First-principles data

The etch step Cl(g) → Cl (on the site's own Si), with the surface's Ge-Si parted (the first reaction of Cl• near the Si-Si back bond of (*Ge)(*Si)SiCl2; once the site has reacted with 1 Cl2; Ge in place of one of the site's Si neighbours) on Si(100)-(2×1), with one Cl on each dimer atom (1.18 nm² cell) was studied in RPBE//r2SCAN+rVV10 (remark: r2SCAN+rVV10 missed its lab check on barriers; another bond may react more easily; includes the strain of a crowded layer; semilocal DFT tends to lower or remove radicals' barriers), where its E(TS) − E(adsorbed reactants) equals 0.33 eV and its reverse activation energy equals 1.97 eV.
The reaction Ga(CH3)3(g) + H* → Ga(CH3)2* + CH4(g) (exchange with a surface group; the two bonds swap partners) at a surface Ge atom on hydrogen-covered germanium (001) 2×1 surface (2.56 nm² cell) was studied in ωB97M-V//r2SCAN+rVV10 with a CCSD(T) cluster correction (remark: not checked against measurements), where its surface reaction barrier from the adsorbed reactant, E<sub>act</sub> equals 1.11 eV, its apparent activation energy (TS relative to the separated reactants) equals 0.60 eV, its backward barrier from the adsorbed products equals 1.96 eV and its energetic span of the reaction path, desorption included (largest rise from any state to a later one) equals 1.11 eV.